Simulation summary

crystal & method & remark & log10(k$_{1}$/s⁻¹), forward step, T = 200 °C & log10(k$_{1}$/s⁻¹), forward step, T = 300 °C & log10(k$_{1}$/s⁻¹), forward step, T = 400 °C & log10 of the site-normalized backward rate constant in s⁻¹ at unit coverages, 300 °C \\
\hline
C2* decomposition to 2 C* over ruthenium (0001) & harmonic transition-state theory on r²SCAN+rVV10//rev-vdW-DF2 & the same calculation in rev-vdW-DF2 missed its lab check on barriers & 0.9 & 3.0 & 4.5 & -4.5 \\
SiH$_{3}$* → SiH$_{2}$* + H* on Mo(110) & harmonic transition-state theory on r²SCAN+rVV10//rev-vdW-DF2 & the same calculation in rev-vdW-DF2 missed its lab check on barriers & 12.1 & 12.3 & 12.4 & 8.1 \\